* BiInO4 [P2/c]: r²SCAN+rVV10 modulus of rigidity 59 GPa, modulus of elasticity in tension 157 GPa
* HfNa<sub>2</sub>O<sub>3</sub> [C2/m, monoclinic]: r2SCAN meta-GGA E<sub>f</sub> -2.8 eV atom⁻¹
* Mo3Si4 [I4/mmm], interstitial Ne: r2SCAN meta-GGA (remark: with the framework broken) single-atom neon binding energy in the host -8.47 eV
* CdNa<sub>2</sub>Te<sub>2</sub> [Ibam, orthorhombic]: r2SCAN meta-GGA net magnetic moment μ 0.0 μB/atom
* Ca2AlTiSi2O9F [P1]: HSE06 hybrid DFT calculated electronic band gap 5.2 eV
* L11 AgPd [R-3m, rhombohedral]: r2SCAN meta-GGA modulus of rigidity 48 GPa, modulus of elasticity in tension 129 GPa
* SbO<sub>5</sub>P [C2/c, monoclinic], (110) facet: r2SCAN meta-GGA ionization energy 9.3 eV
* CsN<sub>2</sub>O<sub>6</sub> [C2/c, monoclinic]: HSE06 hybrid DFT calculated electronic band gap 0.2 eV
* Hg<sub>2</sub>Ca [P6/mmm, hexagonal], (0001) facet: r²SCAN+rVV10 specific surface energy 0.8 J m⁻²
* AlZn<sub>3</sub>Zr<sub>2</sub> [R-3m, rhombohedral], (0001) facet: r2SCAN meta-GGA adsorption energy of intact CH<sub>4</sub> (r²SCAN) -0.26 eV
* ordered Hf<sub>0.875</sub>Zr<sub>0.125</sub>O<sub>2</sub> [P1, triclinic]: r2SCAN meta-GGA E<sub>f</sub> -3.8 eV atom⁻¹
* SnBa<sub>3</sub>P<sub>3</sub> [P2<sub>1</sub>/c, monoclinic]: r²SCAN, of the electrons alone, at long wavelengths optical refractive index 3.040, linear birefringence 0.073
* Co1 Ge2 Nd2 [C2/m]: r2SCAN meta-GGA volumetric mass density 7.49 g/cm^3, formation energy ΔE<sub>cp</sub> relative to the most competing phases 52 meV/atom, density of states at the Fermi energy 0.53 per eV per atom
* Ir<sub>3</sub>La<sub>2</sub>Ge<sub>5</sub> [Ibam, orthorhombic], (010) facet: r2SCAN meta-GGA adsorption energy of intact H<sub>2</sub>O (r²SCAN) -0.84 eV
* Ga<sub>5</sub>Gd<sub>3</sub>O<sub>12</sub> [Ia-3d, cubic], (110) facet: r²SCAN+rVV10 specific surface energy 2.2 J m⁻²
* NbLiN<sub>2</sub> [Pnma, orthorhombic], (010) facet: r2SCAN meta-GGA specific surface energy 0.7 J m⁻²